According to r²SCAN, S on O's site in β-Ga2O3 in C2/m (threefold (two octahedral Ga neighbors) O site, neutral) has a displacement of S from the lattice site of 0.42 Å. According to r²SCAN, a S-on-C substitution in 4H-carborundum (polytype 4H, h site of the C sublattice, defect charge +2) has a displacement of S from the lattice site of 0.01 Å. At the r²SCAN level, substitutional S in germanium (charge state q = 0) (remark: rough, as its electronic state depends on the k-points) shows a displacement of S from the lattice site of 0.03 Å. According to r²SCAN, a S-on-O substitution in wurtzite beryllia in P6_3mc, No. 186 (charge state q = 0) has a displacement of S from the lattice site of 0.02 Å. At the r²SCAN level, substitutional S in carbon in Fd-3m, No. 227 (charge state +1, 1 unpaired electron) shows a displacement of S from the lattice site of 0.15 Å. According to r²SCAN, substitutional S in elemental silicon (net charge +2 e) has a displacement of S from the lattice site of 0.01 Å. At the r²SCAN level, a S-on-N substitution in aluminium nitride (net charge +1 e) shows a displacement of S from the lattice site of 0.06 Å.